ordered V3Te0.5Se1.5 [No. 38] was studied in rev-vdW-DF2 (remark: doubtful: it relaxed to a cell whose proportions differ from the given one's by over 8%), where its ΔE_f equals -0.45 eV/atom.

Within revTPSS, MnCr5 [No. 65] (remark: doubtful: it includes the strain energy of another functional's geometry) is found to have a ΔE_f of 0.04 eV/atom.

Within r2SCAN, BiSO [No. 139] is found to have a ΔE_f of -0.88 eV/atom.

Within PET-OMat-S (machine-learned potential), Ga3Pd2Gd [No. 191] is found to have a ΔE_f of -0.73 eV/atom.

Within PET-OMAD-S (machine-learned potential), AlAg2La8 [No. 12] is found to have a ΔE_f of -0.26 eV/atom.

TaMn2Ge [P4/mmm] was studied in LDA (remark: doubtful: it includes the strain energy of another functional's geometry), where its ΔE_f equals -0.23 eV/atom.

Within HSE06, Bi2AuAs [No. 160] is found to have a ΔE_f of 0.11 eV/atom.

Within PET-OMat-S (machine-learned potential), ordered Ga2.5Al0.5NAs2 [No. 8] is found to have a ΔE_f of -0.22 eV/atom.

ordered Mg0.2Cd0.8Se0.4Te0.6 [No. 160] was studied in PET-MAD-S 1.6 (machine-learned potential), where its ΔE_f equals -0.74 eV/atom.

Within OFR2, HfAu2Zn [Fm-3m] (remark: doubtful: it includes the strain energy of another functional's geometry) is found to have a ΔE_f of -0.45 eV/atom.

pseudobrookite TiGa2O5 was studied in r2SCAN, where its ΔE_f equals -2.54 eV/atom.

Within PBEsol, MgSnZn2O4 [Cm] is found to have a ΔE_f of -1.59 eV/atom.

AgIr2Mg3 [No. 123] was studied in MS-PBEl (remark: doubtful: it includes the strain energy of another functional's geometry), where its ΔE_f equals -0.23 eV/atom.

TiCa6O8 [No. 225] was studied in r2SCAN, where its ΔE_f equals -3.31 eV/atom.

Within PBEsol, Fe11Si [No. 65] is found to have a ΔE_f of -0.12 eV/atom.

Within PET-MAD-S 1.6 (machine-learned potential), RaPo3 [No. 127] is found to have a ΔE_f of -0.87 eV/atom.